First-principles data

YLu3Sb2S2 (Cm) / r2SCAN / density of states within about 0.2 eV of the Fermi energy 0.361 states/eV per atom
Mg$_{3}$Cu$_{2}$Ag$_{3}$ (P-62m) / OFR2 / density of states within about 0.2 eV of the Fermi energy 0.328 states/eV per atom
Ti3C2N (I4/mmm), on the lattice of Zr3C2N / SCAN / density of states within about 0.2 eV of the Fermi energy 0.348 states/eV per atom
SbGa3N2As2 (P3m1) / LAK (remark: doubtful: this method may have relaxed the cell to another structure than the given one) / density of states within about 0.2 eV of the Fermi energy 0.199 states/eV per atom
Ru$_{6}$GeSi$_{2}$ (P-6) / HISS+SOC / density of states within about 0.2 eV of the Fermi energy 0.266 states/eV per atom
YNb2Al4 (I4/mmm) / r2SCAN / density of states within about 0.2 eV of the Fermi energy 0.473 states/eV per atom
LaZnSi (P6$_{3}$/mmc) / MVS / density of states within about 0.2 eV of the Fermi energy 0.698 states/eV per atom
PuCl$_{3}$ (P6$_{3}$/m), +1.5% biaxial strain parallel to (0001) / PBEsol+SOC (remark: doubtful) / density of states within about 0.2 eV of the Fermi energy 1.996 states/eV per atom
SiGe$_{4}$C (P3m1), under uniaxial strain of +2.25% in the [1-100] direction, other dimensions fixed / r2SCAN+SOC / density of states within about 0.2 eV of the Fermi energy 0.072 states/eV per atom / E(ε) − E(0) 4.660 meV atom⁻¹ / longitudinal stress in uniaxial tension (+) or compression (−) 3.505 GPa
CaLaNiCu (Amm2), [001] axis strained uniaxially by -1.5% / HSEsol / density of states within about 0.2 eV of the Fermi energy 0.572 states/eV per atom / ⟨v$_{F}$⟩ 4.173 10⁵ m/s / E(ε) − E(0) 0.418 meV atom⁻¹ / longitudinal stress in uniaxial tension (+) or compression (−) -0.491 GPa
YPt$_{2}$Zn$_{3}$ (Imm2), lattice fixed to that of YPt$_{2}$Au$_{3}$ / HSE06 / density of states within about 0.2 eV of the Fermi energy 0.311 states/eV per atom
TiPdAuIn (F-43m) / BEEF-vdW / density of states within about 0.2 eV of the Fermi energy 0.642 states/eV per atom / ⟨v$_{F}$⟩ 3.885 10⁵ m/s
ordered PbGe$_{0.5}$Sn$_{0.5}$ (P3m1), -0.8% biaxial strain parallel to (0001) / r2SCAN+SOC / density of states within about 0.2 eV of the Fermi energy 0.162 states/eV per atom
HgAl$_{2}$ (Fm-3m), lattice fixed to that of AuAl$_{2}$ / PBEsol / density of states within about 0.2 eV of the Fermi energy 0.242 states/eV per atom / ⟨v$_{F}$⟩ 9.063 10⁵ m/s
CoP (Pnma) / PBEsol / density of states within about 0.2 eV of the Fermi energy 0.510 states/eV per atom
YIr (P6$_{3}$/mmc) / PBEsol+U (remark: doubtful) / density of states within about 0.2 eV of the Fermi energy 0.973 states/eV per atom